Computed values

A Zn atom (bonded to 3 O and 1 H; to 4 O without the defect; 1.84 Å from the defect) at an O vacancy holding one H (charge -1; as H on metal; the missing O was bonded to 2 In and 2 Zn; nearest metals Zn at 1.7 Å, In at 1.8 Å, Zn at 2.0 Å, In at 2.4 Å and In at 3.5 Å) in amorphous In-Ga-Zn oxide (In:Ga:Zn = 2:1:3) was studied in LAK on r2SCAN geometries (remark: such values missed their lab check; a learned potential made the glass; it may ionize in a larger cell; metals trap two of the electrons, and in HSE06 such forms are almost never as stable as charge +1), where its nuclear quadrupole coupling constant C_Q of ⁶⁷Zn equals 34.8 MHz.

A Zn atom (bonded to 4 O at 1.92 to 2.05 Å) in a-In–Ga–Zn–O with cation ratio In:Ga:Zn = 1:4:1 (quenched structure 6, no defects) was studied in HSE06 on r2SCAN geometries (remark: such values missed their lab check; a learned potential made the glass), where its nuclear quadrupole coupling constant C_Q of ⁶⁷Zn equals 23.9 MHz.

A Zn atom (bonded to 3 O and 1 H; to 4 O without the defect; 1.72 Å from the defect) at an O vacancy with one H 3.2 Å away (charge -1; as H on metal; the missing O was bonded to 1 In, 1 Ga and 1 Zn; the metals nearest to the vacant site are In at 1.7 Å, In at 2.0 Å, In at 2.3 Å, Zn at 2.3 Å and Zn at 3.7 Å) in a-In–Ga–Zn–O with cation ratio In:Ga:Zn = 5:1:6 was studied in HSE06 on r2SCAN geometries (remark: such values missed their lab check; a learned potential made the glass; the structure isn't a minimum in HSE06; metals trap two of the electrons, and in HSE06 such forms are almost never as stable as charge +1), where its nuclear quadrupole coupling constant C_Q of ⁶⁷Zn equals 34.0 MHz.

Within LAK on r2SCAN geometries, a Zn atom (neighbours O at 1.88, 1.93, 1.99 and 2.11 Å; nearest metal Ga at 3.14 Å; 2.43 Å from the defect) at interstitial H (charge +1; as a hydroxyl; nearest metals Zn at 2.4 Å, In at 2.5 Å, Zn at 2.7 Å, In at 2.8 Å and Ga at 2.8 Å) in a-In–Ga–Zn–O with cation ratio In:Ga:Zn = 3:1:2 (remark: such values missed their lab check; a learned potential made the glass) is found to have a nuclear quadrupole coupling constant C_Q of ⁶⁷Zn of 25.1 MHz and an electric field gradient asymmetry parameter of 0.45.

Within LAK on r2SCAN geometries, a Zn atom (bonded to 4 O; to 5 O without the defect; 2.24 Å from the defect) at an O vacancy (charge 0; the missing O was bonded to 2 In, 1 Ga and 1 Zn; nearest metals In at 1.7 Å, Ga at 1.8 Å, Zn at 2.2 Å, In at 2.4 Å and In at 3.4 Å) in a-In–Ga–Zn–O with cation ratio In:Ga:Zn = 3:2:1 (remark: such values missed their lab check; a learned potential made the glass) is found to have a nuclear quadrupole coupling constant C_Q of ⁶⁷Zn of 21.3 MHz.

A Zn atom (bonded to 4 O and 1 H; to 4 O without the defect; 1.77 Å from the defect) at an O vacancy with one H 2.6 Å away (charge -1; as H on metal; the missing O was bonded to 2 In and 2 Zn; the metals nearest to the vacant site are In at 1.6 Å, In at 2.0 Å, Zn at 2.2 Å, Zn at 2.3 Å and Ga at 3.4 Å) in InGaZnO4 in a low-density amorphous state at 5.24 g/cm³ was studied in HSE06 on r2SCAN geometries (remark: such values missed their lab check; a learned potential made the glass; metals trap two of the electrons, and in HSE06 such forms are almost never as stable as charge +1), where its nuclear quadrupole coupling constant C_Q of ⁶⁷Zn equals 31.6 MHz.

Within DFT (r2SCAN), a Zn atom (bonded to 3 O; to 4 O without the defect; 3.44 Å from the defect) at interstitial H (charge -1; as H on metal; nearest metals Zn at 1.7 Å, Zn at 1.7 Å, Ga at 2.9 Å, Zn at 3.2 Å and Zn at 3.2 Å) in amorphous Ga-Zn oxide (Ga:Zn = 1:5) (remark: such values missed their lab check; a learned potential made the glass; usually not the lowest form at this charge) is found to have a nuclear quadrupole coupling constant C_Q of ⁶⁷Zn of 47.4 MHz and an electric field gradient asymmetry parameter of 0.21.

A Zn atom (bonded to 4 O and 1 H; to 5 O without the defect; 1.93 Å from the defect) at an O vacancy holding two H (charge 0; as two H on metals; the missing O was bonded to 2 In and 2 Zn; nearest metals In at 2.1 Å, Zn at 2.2 Å, Zn at 2.4 Å, In at 2.8 Å and Zn at 3.0 Å) in a-In-Zn-O (cation ratio In:Zn = 1:2) was studied in DFT (r2SCAN) (remark: such values missed their lab check; a learned potential made the glass; includes a lasting rearrangement of the glass), where its nuclear quadrupole coupling constant C_Q of ⁶⁷Zn equals 9.9 MHz and its electric field gradient asymmetry parameter equals 0.26.

Within HSE06 on r2SCAN geometries, a Zn atom (bonded to 4 O at 1.91 to 1.97 Å) in a-In–Ga–Zn–O with cation ratio In:Ga:Zn = 2:3:1 (quenched structure 7, no defects) (remark: such values missed their lab check; a learned potential made the glass; the sign means little, as η is near 1) is found to have a nuclear quadrupole coupling constant C_Q of ⁶⁷Zn of 16.0 MHz.

A Zn atom (bonded to 4 O; 3.90 Å from the defect) at an O vacancy with one H 2.3 Å away (charge -1; as H on metal; the missing O was bonded to 1 Ga and 3 Zn; the metals nearest to the vacant site are Ga at 1.5 Å, Zn at 1.7 Å, Zn at 1.7 Å, Zn at 2.6 Å and In at 3.4 Å) in a-In–Ga–Zn–O with cation ratio In:Ga:Zn = 1:3:6 was studied in DFT (r2SCAN) (remark: such values missed their lab check; a learned potential made the glass; metals trap two of the electrons, and in HSE06 such forms are almost never as stable as charge +1), where its nuclear quadrupole coupling constant C_Q of ⁶⁷Zn equals 20.4 MHz and its electric field gradient asymmetry parameter equals 0.51.

A Zn atom (bonded to 4 O; 3.96 Å from the defect) at an O vacancy (charge 0; the missing O was bonded to 1 Ga and 3 Zn; nearest metals Zn at 1.4 Å, Ga at 1.7 Å, Zn at 2.5 Å, Zn at 2.7 Å and Zn at 2.8 Å) in a-Ga-Zn-O (cation ratio Ga:Zn = 1:2) was studied in HSE06 on r2SCAN geometries (remark: such values missed their lab check; a learned potential made the glass), where its nuclear quadrupole coupling constant C_Q of ⁶⁷Zn equals 22.1 MHz.

A Zn atom (bonded to 4 O; 3.36 Å from the defect) at interstitial H (charge -1; as H on metal; nearest metals Zn at 1.7 Å, Zn at 1.7 Å, Zn at 1.9 Å, Zn at 3.1 Å and Zn at 3.2 Å) in amorphous In-Zn oxide (In:Zn = 1:5) was studied in LAK on r2SCAN geometries (remark: such values missed their lab check; a learned potential made the glass; usually not the lowest form at this charge), where its nuclear quadrupole coupling constant C_Q of ⁶⁷Zn equals 33.1 MHz.

Within LAK on r2SCAN geometries, a Zn atom (bonded to 4 O; 2.95 Å from the defect) at interstitial H (charge -1; as a hydroxyl; nearest metals Zn at 2.5 Å, Zn at 2.6 Å, Zn at 2.6 Å, In at 2.7 Å and In at 2.8 Å) in a-In-Zn-O (cation ratio In:Zn = 2:1) (remark: such values missed their lab check; a learned potential made the glass; it may ionize in a larger cell; metals trap two of the electrons, and in HSE06 such forms are almost never as stable as charge +1; the sign means little, as η is near 1) is found to have a nuclear quadrupole coupling constant C_Q of ⁶⁷Zn of 20.5 MHz.

A Zn atom (bonded to 4 O; 3.79 Å from the defect) at an O vacancy (charge +2; the missing O was bonded to 1 In, 1 Ga and 2 Zn; nearest metals Ga at 2.0 Å, Zn at 2.1 Å, Zn at 2.5 Å, In at 2.7 Å and Ga at 3.5 Å) in a-In–Ga–Zn–O with cation ratio In:Ga:Zn = 1:3:2 was studied in LAK on r2SCAN geometries (remark: such values missed their lab check; a learned potential made the glass; includes a lasting rearrangement of the glass), where its nuclear quadrupole coupling constant C_Q of ⁶⁷Zn equals 20.8 MHz.

A Zn atom (bonded to 6 O; to 5 O without the defect; 2.80 Å from the defect) at interstitial H (charge -1; as a hydroxyl; nearest metals Zn at 2.4 Å, Zn at 2.5 Å, Ga at 2.6 Å, Ga at 2.7 Å and Zn at 2.7 Å) in a-Ga-Zn-O (cation ratio Ga:Zn = 1:1) was studied in DFT (r2SCAN) (remark: such values missed their lab check; a learned potential made the glass; metals trap two of the electrons; includes a lasting rearrangement of the glass), where its nuclear quadrupole coupling constant C_Q of ⁶⁷Zn equals -26.6 MHz and its electric field gradient asymmetry parameter equals 0.64.

A Zn atom (bonded to 4 O at 1.91 to 2.09 Å) in a-In-Zn-O (cation ratio In:Zn = 5:1) (quenched structure 3, no defects) was studied in HSE06 on r2SCAN geometries (remark: such values missed their lab check; a learned potential made the glass), where its nuclear quadrupole coupling constant C_Q of ⁶⁷Zn equals -26.8 MHz.

A Zn atom (bonded to 4 O; 2.46 Å from the defect) at interstitial H (charge +1; as a hydroxyl; nearest metals Zn at 2.3 Å, Zn at 2.5 Å, Zn at 2.5 Å, Zn at 2.5 Å and In at 2.6 Å) in amorphous In-Zn oxide (In:Zn = 1:3) was studied in DFT (r2SCAN) (remark: such values missed their lab check; a learned potential made the glass), where its nuclear quadrupole coupling constant C_Q of ⁶⁷Zn equals 51.3 MHz and its electric field gradient asymmetry parameter equals 0.17.

Within HSE06 on r2SCAN geometries, a Zn atom (bonded to 5 O; 3.78 Å from the defect) at interstitial H (charge -1; as H on metal; nearest metals Zn at 1.7 Å, In at 1.9 Å, Zn at 2.6 Å, In at 3.2 Å and In at 3.3 Å) in a-In–Ga–Zn–O with cation ratio In:Ga:Zn = 5:1:3 (remark: such values missed their lab check; a learned potential made the glass; usually not the lowest form at this charge; includes a lasting rearrangement of the glass) is found to have a nuclear quadrupole coupling constant C_Q of ⁶⁷Zn of -7.6 MHz.

Within HSE06 on r2SCAN geometries, a Zn atom (bonded to 4 O; 3.12 Å from the defect) at interstitial H (charge +1; as a hydroxyl; nearest metals In at 2.6 Å, In at 2.7 Å, In at 2.8 Å, In at 2.9 Å and Ga at 3.1 Å) in a-In–Ga–Zn–O with cation ratio In:Ga:Zn = 4:2:3 (remark: such values missed their lab check; a learned potential made the glass) is found to have a nuclear quadrupole coupling constant C_Q of ⁶⁷Zn of 27.9 MHz.

A Zn atom (bonded to 4 O; 3.43 Å from the defect) at an O vacancy (charge 0; the missing O was bonded to 3 Ga; nearest metals Ga at 1.6 Å, Ga at 1.7 Å, Zn at 3.4 Å, Zn at 3.4 Å and Ga at 3.5 Å) in a-Ga-Zn-O (cation ratio Ga:Zn = 2:1) was studied in DFT (r2SCAN) (remark: such values missed their lab check; a learned potential made the glass; includes a lasting rearrangement of the glass), where its nuclear quadrupole coupling constant C_Q of ⁶⁷Zn equals -14.8 MHz and its electric field gradient asymmetry parameter equals 0.28.

Within LAK on r2SCAN geometries, a Zn atom (bonded to 4 O; 2.43 Å from the defect) at interstitial H (charge +1; as a hydroxyl; nearest metals Zn at 2.4 Å, Ga at 2.5 Å, In at 2.6 Å, In at 2.8 Å and In at 2.9 Å) in amorphous In-Ga-Zn oxide (In:Ga:Zn = 4:1:1) (remark: such values missed their lab check; a learned potential made the glass; the sign means little, as η is near 1) is found to have a nuclear quadrupole coupling constant C_Q of ⁶⁷Zn of -20.9 MHz.

Within HSE06 on r2SCAN geometries, a Zn atom (bonded to 4 O; 3.53 Å from the defect) at an O vacancy holding one H (charge +1; as H on metal; the missing O was bonded to 1 In and 2 Zn; nearest metals Zn at 1.8 Å, Zn at 1.9 Å, In at 2.4 Å, In at 3.4 Å and Zn at 3.5 Å) in amorphous In-Zn oxide (In:Zn = 1:1) (remark: such values missed their lab check; a learned potential made the glass) is found to have a nuclear quadrupole coupling constant C_Q of ⁶⁷Zn of 11.9 MHz.

A Zn atom (bonded to 4 O at 1.93 to 2.00 Å) in amorphous In-Ga-Zn oxide (In:Ga:Zn = 2:1:2) (defect-free, quenched sample 6) was studied in HSE06 on r2SCAN geometries (remark: such values missed their lab check; a learned potential made the glass), where its nuclear quadrupole coupling constant C_Q of ⁶⁷Zn equals 11.1 MHz.

A Zn atom (neighbours O at 1.83, 2.02, 2.07 and 2.07 Å; nearest metal Zn at 2.60 Å; 2.44 Å from the defect) at interstitial H (charge +1; as a hydroxyl; nearest metals Zn at 2.4 Å, Zn at 2.4 Å, Zn at 2.5 Å, Zn at 2.7 Å and In at 2.7 Å) in a-In–Ga–Zn–O with cation ratio In:Ga:Zn = 1:1:4 was studied in LAK on r2SCAN geometries (remark: such values missed their lab check; a learned potential made the glass; the sign means little, as η is near 1), where its nuclear quadrupole coupling constant C_Q of ⁶⁷Zn equals 29.0 MHz and its electric field gradient asymmetry parameter equals 0.95.

Within DFT (r2SCAN), a Zn atom (bonded to 4 O at 1.89 to 2.01 Å) in a-In–Ga–Zn–O with cation ratio In:Ga:Zn = 2:1:1 (quenched structure 8, no defects) (remark: such values missed their lab check; a learned potential made the glass) is found to have a nuclear quadrupole coupling constant C_Q of ⁶⁷Zn of -20.3 MHz and an electric field gradient asymmetry parameter of 0.47.

Within HSE06 on r2SCAN geometries, a Zn atom (bonded to 4 O at 1.94 to 2.06 Å) in a-Ga-Zn-O (cation ratio Ga:Zn = 5:1) (quenched structure 5, no defects) (remark: such values missed their lab check; a learned potential made the glass) is found to have a nuclear quadrupole coupling constant C_Q of ⁶⁷Zn of -14.8 MHz.